Simulation summary

Task: estimate the HSE06 ΔSCF on r2SCAN+rVV10 geometries result for a C atom (in C12H34N4Zr; bonded to 3 H and C; C-C 1.52 Å) of reacted Zr(NEtMe)4 (turned into C12H34N4Zr (with H2 from the slab, on O)) on hydroxylated α-cristobalite SiO2(101) (single silanols, 4.9 OH/nm²) (coverage = 0.61/nm2) (remark: its lab check passed, but had no case like this; other products may be lower).
Answer: C 1s core-level binding energy (CLBE, from the surface's pre-adsorption vacuum level, aligned to one measured peak) 290.67 eV